First-principles data

| Compound | Symmetry | System | Method | Debye temperature ΘD from the average sound velocity [K] |
|---|---|---|---|---|
| O6SeW | Fm-3m | - | MACE-MPA-0 (machine-learned potential) | 625.2 |
| Ga4P2AsSb | Cm | - | PBEsol | 342.4 |
| AsB2Sb | P3m1 | - | WC | 543.3 |
| As3GaIn3Sb | Pm | - | PET-OMAD-S (machine-learned potential) | 227.1 |
| ordered Hf0.5Zr0.5N | P4/mmm | using the HfTiN2 cell parameters | PBE | 624.2 |
| AlHSnSr | P3m1 | - | r2SCAN | 328.0 |
| AlB2GaN4 | P-42m | - | PBEsol | 1044 |
| CaH4Pb | Pmn2_1 | - | PBEsol | 255.4 |
| InO3Y | R3c | - | PBEsol | 425.6 |
| CaMg2N2 | P-3m1 | - | r2SCAN | 741.3 |
| ordered Ge0.875Sn0.125 | Pmn2_1 | - | r2SCAN | 330.8 |
| β1-NiZn | - | - | PBE | 388.6 |